First-principles data

We ran vdW-DF2 on TiZr$_{4}$ScSi$_{4}$ in P4/m and found that its density of states within about 0.4 eV of the Fermi level is 0.846 states/eV per atom.
When Sn substituting for Al (next to 8 Al and 4 W) in W2RuAl5 in P4/mmm (1 in 20) is calculated with r2SCAN+SOC, the density of states within about 0.4 eV of the Fermi level is 0.547 states/eV per atom.
We ran r2SCAN meta-GGA on Zn on the Ag site in AgSrSi in I$\bar{4}$m2 (on 1 of 10 sublattice sites) and found that its density of states within about 0.4 eV of the Fermi level is 0.504 states/eV per atom.
When HgAg$_{2}$GeS$_{2}$Te$_{2}$ in Fmm2 is calculated with v2-sregTM, the density of states within about 0.4 eV of the Fermi level is 0.106 states/eV per atom.
We ran r2SCAN meta-GGA on GaMn$_{8}$Ge$_{3}$ in Amm2 (remark: doubtful: the average over energy may be far from the value at the Fermi level itself, and can even change the other way) and found that its density of states within about 0.4 eV of the Fermi level is 0.669 states/eV per atom.
When Br on the Te site in Bi$_{4}$Pt$_{3}$Te$_{2}$ in P31m (on 1 of 6 sublattice sites) is calculated with DFT-LDA, the density of states within about 0.4 eV of the Fermi level is 0.457 states/eV per atom.
We ran rVV10 on Ta on the vanadium site in 1T-vanadium disulfide (on 1 of 9 sublattice sites) and found that its density of states within about 0.4 eV of the Fermi level is 0.649 states/eV per atom, its spin polarisation near the Fermi level is 12.37 %, its net spin moment of the cell is 5.142 μB and its largest spin moment on one atom is 0.686 μB.
When PbSi$_{4}$ in Imm2 is calculated with DFT-LDA, the density of states within about 0.4 eV of the Fermi level is 0.109 states/eV per atom.